Calculated properties

HSE06 run on anatase TiO2 (I41/amd), Pb on Ti's site (remark: this charge state isn't settled) finished: closest lead–oxygen distance, charge state -2 = 2.23 Å, off-center displacement of Pb (charge state -2) = 0.01 Å
r2SCAN run on antipolar o-ZrO₂ (Pbca) with 12.5% Yb cation substitution compensated by 3.12% vacancies on the O sublattice, σ = 0, single SQS configuration, Zr₂₈Yb₄O₆₂ (remark: not checked against measurements) finished: short lattice constant of the pseudocubic cell = 5.096 Å, pseudocubic lattice parameter bpc, with apc ≤ bpc ≤ cpc = 5.141 Å, longest cell edge in the pseudocubic setting = 5.264 Å
r2SCAN ΔSCF on r2SCAN+rVV10 geometries run on clean (010)-oriented NiSi surface (Pnma convention, b shorter than a and c), Br atom (bonded to Si, and to Ni of the surface) of intact adsorbed SiBr4, at a coverage of 0.89/nm² (remark: its lab check passed, but had no case like this; the thin slab distorts; the surface is metastable, as it has a lower form; at best metastable, as a reacted form is lower) finished: EB(Br 3d5/2) (EF = 0, calibrated to one experimental line) = 70.53 eV
r2SCAN+rVV10 run on C2H4 adsorbed on TiN(111), with a full layer of NH in the places of the next N, coverage 1.08 per nm², intact (remark: an idealized termination) finished: Q_Bader(adsorbate), net = 0.00 e, ΔΦ_ads = 0.01 eV
B2GP-PLYP-D3(BJ)//ωB97X-D3(BJ) run on ionizing collision of an electron with a free YCl₂I molecule producing YClI + Cl⁺ + 2e (remark: not checked against measurements) finished: thermodynamic threshold energy at 0 K = 18.10 eV
HSE06 on r2SCAN+rVV10 geometries run on T-phase (P42/nmc) ZrO₂ (112) film with 8 layers of metal ions and vacuum on both sides, clean slab, indexed to a 3.6 × 3.6 × 5.2 Å bulk cell (remark: this method missed its lab check; it may have no barrier to the lower form; only metastable; the k-mesh can miss a band edge) finished: ionization energy from the bulk VBM averaged over both surfaces = 6.90 eV
ωB97M-V//ωB97X-D3(BJ) run on gaseous TiF2(NH2), name: amidodifluorotitanium (remark: not checked against measurements; a ground state's spin is unsure; spin-contaminated) finished: adiabatic electron affinity EA_ad = 0.53 eV, first VDE of the corresponding monoanion = 0.95 eV
CCSD(T)//ωB97X-D3(BJ) run on gas-phase electron-impact dissociative ionization e + ZnH(OH) → ZnH⁺ + OH + 2e (remark: not checked against measurements) finished: thermodynamic threshold energy at 0 K = 12.30 eV
r2SCAN on r2SCAN+rVV10 geometries run on silicon (100) surface in the 2×1 reconstruction with one hydrogen atom bonded to each dimer atom, C atom (in C11H21O2; bonded to 4 C; one of 2 alike) of reacted 2,2,6,6-tetramethyl-3,5-heptanedione (enol) (turned into C11H21O2 (with H from the slab, on Si)), at a coverage of 0.42/nm² (remark: other products may be lower) finished: Bader atomic charge q(C) in the electronic ground state = 0.10 e, Bader charge on core-ionised C, counting the hole's positive charge = -1.00 e, increase in the adsorbate's Bader electron population with the core hole (an overestimate of the charge transfer) = 0.11
HSE06 + Boltzmann transport with a constant mean free path run on NiLaSi₂ (Cmcm), r2SCAN-optimized geometry with lattice parameters c < a < b (remark: the same calculation in r2SCAN missed its lab check; so anisotropic that a polycrystal's value can lie far from the mean) finished: ordinary low-field Hall coefficient RH for B ∥ a at 295 K (negative for electrons) = 4.27 ×10⁻¹⁰ m³/C, ordinary low-field Hall coefficient RH for B ∥ b at 295 K (negative for electrons) = -0.259 ×10⁻¹⁰ m³/C, low-field ordinary Hall coefficient RH at 295 K for B ∥ c = 1.64 ×10⁻¹⁰ m³/C, ordinary ⟨RH⟩ (295 K, B → 0, orientation average) = 1.88 ×10⁻¹⁰ m³/C
LAK on r2SCAN geometries run on a-InGaO (In:Ga = 1:2), O atom (neighbours Ga at 1.89 Å (which has 3 O), In at 2.12 Å (5 O), In at 2.31 Å (5 O), In at 2.38 Å (6 O); 3.38 Å from the defect) at an O vacancy (charge +1; the missing O was bonded to 3 Ga; nearest metals Ga at 1.8 Å, Ga at 2.0 Å, Ga at 2.2 Å, In at 3.3 Å and Ga at 3.4 Å) (remark: not checked against measurements; a learned potential made the glass; this form is never the stable one in HSE06) finished: isotropic ¹⁷O hyperfine constant a_iso = -56.2 MHz, smallest-magnitude principal value of the ¹⁷O hyperfine tensor = -41.9 MHz, ¹⁷O hyperfine coupling Ayy (intermediate-magnitude principal value) = -42.4 MHz, ¹⁷O hyperfine principal value (largest in magnitude) = -84.4 MHz
r2SCAN-D4/SMD//B3LYP-D4 with no outer waters run on the aqueous conversion of [CoF5(OH)]³⁻ (octahedral, quintet) to [CoF5(OH)]³⁻ (octahedral, singlet) (remark: not checked against measurements; a species may have a lower form) finished: standard Gibbs free energy change at 25 °C = 6.5 kJ mol⁻¹
PBEsol run on lanthanum-doped wurtzite Al₀.₆₇Sc₀.₃₃N (8.33% of cation sites), -1% biaxially strained (0001) film, disorder represented by a single Al₂₈Sc₁₆La₄N₄₈ SQS, concerted polarization flip through the flat-layered hexagonal structure (remark: the same calculation in r2SCAN+rVV10 missed its lab check; real films switch at far lower fields) finished: intrinsic coercive field from max. dE/dP along the path, forward switching = 33.2 MV/cm, homogeneous-switching coercive field from the path's steepest slope, backward = 29.7 MV/cm
PBEsol run on the (501)[010] symmetric tilt grain boundary in β-Sn (remark: the same calculation in r2SCAN missed its lab check; a lower structure may exist; may depend on the cell's size; sensitive to the k-points) finished: γGB = 0.210 J m-2
CCSD(T)//ωB97X-D3(BJ) run on gaseous MoOCl(OMe), name: chloro(methoxo)oxomolybdenum (remark: not checked against measurements) finished: ionisation energy (vertical) = 8.46 eV, IP_ad = 8.13 eV, vertical electron affinity = 1.39 eV, adiabatic electron affinity EA_ad = 1.57 eV, first VDE of the corresponding monoanion = 1.69 eV
r2SCAN+rVV10 on rescaled rev-vdW-DF2 geometries run on single Sb-for-Ir substitution 0.6 Å under the terminating Si plane of IrSi(011), indexed with b < a < c, Sb off-site after relaxation (remark: the same calculation in rev-vdW-DF2 missed its lab check on pure metals; metastable, as the impurity lies lower away from the site) finished: substitutional incorporation energy (Sb source: gaseous SbH₃ minus 3/2 H₂, Ir sink: crystalline Ir) = -0.93 eV